Q: What does r2SCAN give for TiNbMo$_{2}$(110) (Fm-3m) (8.9 Å thick film)?
A: The specific surface energy is 2.43 J m⁻².

Q: What does PBEsol give for Hg$_{2}$ZnSTe$_{2}$(11-20) (P3m1) (8.7 Å thick film)?
A: The specific surface energy is 0.19 J m⁻².

Q: What does PET-OMat-S (machine-learned potential) give for La$_{3}$CoAl$_{3}$Si$_{2}$(10-10) (P-62m) (12.2 Å thick film)?
A: The specific surface energy is 0.90 J m⁻².

Q: What does SevenNet-0 (machine-learned potential) give for Ni$_{3}$AgAl$_{4}$(11-20) (R3m) (5.4 Å thick film)?
A: The specific surface energy is 1.06 J m⁻².

Task: estimate the EAM (force field) result for Co$_{2}$Pt$_{4}$CuAl(010) (Cm) (4.1 Å thick film).
Answer: specific surface energy 2.54 J m⁻²

Task: estimate the PET-OMAD-S (machine-learned potential) result for orthorhombic Pt$_{3}$Si(001) (5.5 Å thick film).
Answer: specific surface energy 1.90 J m⁻²

Q: What does PET-MAD-S 1.6 (machine-learned potential) give for the (100) surface of Ag4Al5 (P-1) (8.1 Å film)?
A: The specific surface energy is 1.11 J m⁻².

Q: What does HSE06 give for Ta$_{2}$C(10-10) (P-31m) (7.8 Å thick film) (remark: doubtful: it includes the strain energy of another functional's geometry)?
A: The specific surface energy is 3.61 J m⁻².

Q: What does HSE12s give for the (101) surface of Cr2Rh3Zn (P4/mmm) (8.5 Å film) (remark: doubtful: it includes the strain energy of another functional's geometry)?
A: The specific surface energy is 1.79 J m⁻².

Q: What does vdW-DF2 give for Pd$_{2}$Ni$_{3}$(10-11) (R-3m) (9.0 Å thick film) (remark: doubtful: it includes the strain energy of another functional's geometry)?
A: The specific surface energy is 1.13 J m⁻².

Q: What does r2SCAN give for CaC2-type BaO$_{2}$(100) (20.8 Å thick film)?
A: The specific surface energy is 1.09 J m⁻².

Q: What does r2SCAN+rVV10 give for SrGeF$_{6}$(11-20) (R-3m) (10.7 Å thick film) (remark: doubtful: it includes the strain energy of another functional's geometry)?
A: The specific surface energy is 0.41 J m⁻².

Q: What does PET-OMAD-S (machine-learned potential) give for ordered In$_{0.8}$Ga$_{0.2}$P$_{0.8}$As$_{0.2}$(100) (Imm2) (4.1 Å thick film)?
A: The specific surface energy is 0.57 J m⁻².

Q: What does r2SCAN give for PtPS(110) (P2$_{1}$3) (8.2 Å thick film)?
A: The specific surface energy is 0.69 J m⁻².

Task: estimate the r2SCAN+rVV10+SOC result for the (10-10) surface of BeZn2STe2 (P63mc) (3.5 Å film) (remark: doubtful: it includes the strain energy of another functional's geometry).
Answer: specific surface energy 0.34 J m⁻²

Q: What does LDA give for MgSc$_{4}$Al$_{5}$(101) (P4/mmm) (6.2 Å thick film) (remark: doubtful: it includes the strain energy of another functional's geometry)?
A: The specific surface energy is 1.54 J m⁻².

Task: estimate the LDA result for the (010) surface of Sc2CoSiGe (C2/m) (3.9 Å film) (remark: doubtful: it includes the strain energy of another functional's geometry).
Answer: specific surface energy 2.10 J m⁻²

Q: What does vdW-DF3-opt1 give for YCu$_{4}$Zn$_{2}$(101) (I4/mmm) (7.8 Å thick film) (remark: doubtful: it includes the strain energy of another functional's geometry)?
A: The specific surface energy is 1.67 J m⁻².

Task: estimate the r2SCAN result for the (010) surface of TeSe (P212121) (13.1 Å film) (remark: doubtful: it includes the strain energy of another functional's geometry).
Answer: specific surface energy 0.10 J m⁻²

Q: What does HSE06 give for Zr$_{2}$RuGe$_{2}$(100) (P4/mbm) (9.7 Å thick film) (remark: doubtful: it includes the strain energy of another functional's geometry)?
A: The specific surface energy is 2.15 J m⁻².

Task: estimate the PBEsol+SOC result for AmP(001) (Fm-3m) (11.2 Å thick film).
Answer: specific surface energy 0.98 J m⁻²

Q: What does PBEsol give for the (100) surface of NaAcPb2S4 (I4/mmm) (14.8 Å film)?
A: The specific surface energy is 0.38 J m⁻².

Q: What does PBEsol give for the (110) surface of Ti2TaBi (P4/mmm) (9.8 Å film)?
A: The specific surface energy is 1.40 J m⁻².

Q: What does HISS give for V$_{5}$GaAl$_{2}$(100) (I4/mmm) (9.1 Å thick film) (remark: doubtful: it includes the strain energy of another functional's geometry)?
A: The specific surface energy is 2.24 J m⁻².